{"formula": "CH₃CH₂CH₃* dissociation to CH₃CH₂CH₂* and H* on Mo/Si-terminated t-MoSi₂(110)", "xc": "harmonic transition-state theory on rev-vdW-DF2", "remark": "this method missed its lab check on barriers", "log10 of the forward rate constant in s⁻¹ (200 °C)": 2.6, "log10 of the forward rate constant in s⁻¹ (300 °C)": 4.2, "log10 of the forward rate constant in s⁻¹ (400 °C)": 5.4, "log10 of the backward rate constant in s⁻¹ (300 °C, per site at unit coverages)": 7.6, "log10 of the reaction probability per collision from the gas (300 °C)": -7.0}
{"formula": "low-density amorphous InGaZnO₄ (5.24 g/cm³)", "case": "In atom (bonded to 4 O at 2.04 to 2.09 Å), quenched structure 3, no defects", "xc": "LAK on r2SCAN geometries", "remark": "such values missed their lab check, which had only other elements; a learned potential made the glass", "quadrupole coupling C_Q of ¹¹⁵In [MHz]": 219}
{"formula": "amorphous In-Ga-Zn oxide (In:Ga:Zn = 2:1:1)", "case": "O atom (bonded to 3 In and 1 Ga; 3.41 Å from the defect) at an O vacancy (charge +2; the missing O was bonded to 3 In and 1 Zn; nearest metals In at 2.2 Å, In at 2.2 Å, In at 2.4 Å, Zn at 2.9 Å and In at 3.6 Å)", "xc": "LAK on r2SCAN geometries", "remark": "such values missed their lab check; a learned potential made the glass; includes a lasting rearrangement of the glass", "quadrupole coupling C_Q of ¹⁷O [MHz]": -2.50}
{"formula": "gas-phase dissociative ionization e⁻ + SiCl2(OEt) → SiCl(OEt)⁺ + Cl + 2 e⁻", "xc": "PBE0-D3(BJ)//ωB97X-D3(BJ)", "remark": "not checked against measurements", "thermochemical threshold energy at 0 K [eV]": 11.68}
{"formula": "H_i near the SiO₂/GaN interfaces (polar faces of GaN)", "case": "3.9 Å into the amorphous SiO2 from interface 2, the N face, (000-1), of GaN against SiO2, bonded to 1 O at charge +1, bonded to 1 Ga at charge -1, Fermi level at the VBM of GaN, against H2 molecules", "xc": "r2SCAN meta-GGA", "remark": "one site in one model; probably a metastable form; not checked against measurements", "formation energy (charge 0) [eV]": 2.22, "formation energy (charge -1) [eV]": 2.98}
{"formula": "GaN (wurtzite), Yb content 4.17% of cation sites", "case": "no applied stress, one quasirandom Ga₄₆Yb₂N₄₈ supercell, single-domain homogeneous reversal by way of the h-BN-type structure", "xc": "r2SCAN meta-GGA", "remark": "not checked against measurements", "switching barrier [meV per formula unit]": 460.5, "energy of the reversed state relative to the start, with the dopants left in place [meV per formula unit]": 0.0, "spontaneous polarization (half the charge switched along c) [μC/cm²]": 131.0}
{"formula": "MnP-type zirconium monotelluride", "case": "relaxed using the r2SCAN functional, b the shortest axis and a the longest", "xc": "HSE06 + Boltzmann transport with a constant mean free path", "remark": "not checked against measurements", "transverse orbital magnetoresistance Δρ/ρ (averaged over three axes, with field times mean free path at 100 T nm) [%]": 2.1, "transverse orbital magnetoresistance Δρ/ρ (averaged over three axes, with field times mean free path at 1000 T nm) [%]": 88, "longitudinal orbital magnetoresistance Δρ/ρ (averaged over three axes, with field times mean free path at 100 T nm) [%]": 1.1, "longitudinal orbital magnetoresistance Δρ/ρ (averaged over three axes, with field times mean free path at 1000 T nm) [%]": 29}
{"formula": "the gas-phase dissociative electron attachment e⁻ + ZrCl4(NMe3) → ZrCl3(NMe3)⁻ + Cl", "xc": "PBE0-D3(BJ)//ωB97X-D3(BJ)", "remark": "not checked against measurements; a ground state's spin is unsure", "thermochemical threshold energy at 0 K [eV]": 4.01}
{"formula": "clean (0001) surface of cobalt", "case": "C atom (in C4H9S; bonded to 2 H and 2 C; one of 2 alike) of reacted BuSH (split into C4H9S (on Co) and H (on Co)), surface concentration Γ = 1.19 nm⁻²", "xc": "PBEsol ΔSCF on r2SCAN+rVV10 geometries", "remark": "its lab check passed, but had no case like this; other products may be lower; the hole is probably overscreened in this small cell", "core-level C 1s binding energy (from the Fermi level, calibrated to one measured line) [eV]": 284.59}
{"formula": "antipolar Pbca phase of Hf₀.₅Zr₀.₅O₂", "case": "epitaxially strained to the (001) plane of the polar phase at 0% biaxial strain, in its own lowest-energy orientation, single Hf₁₆Zr₁₆O₆₄ SQS", "xc": "DFT-LDA", "remark": "not checked against measurements", "energy relative to the polar Pca21 film [meV per formula unit]": -15.4}
{"formula": "gas-phase reaction IrF6 → IrF5 + F", "xc": "a collision-limit estimate on ωB97M-V//PBE0-D3(BJ) with Lindemann falloff", "remark": "not checked against measurements", "log10 of an upper bound on the rate constant in s⁻¹ (300 °C, in 100 Pa of N2)": -7.4}
{"formula": "Al₇BN₈", "sg": "Cm, no. 8", "case": "point defect Ru(B), ordered alloy", "xc": "r2SCAN with HSE06 band edges", "remark": "less sure for a partly filled d or f shell; a charge may not be stable; an unsure finite-size correction; the host's gap may be too narrow", "transition level above valence band (+3/+2) [eV]": 0.20, "transition level below conduction band (+3/+2) [eV]": 4.88}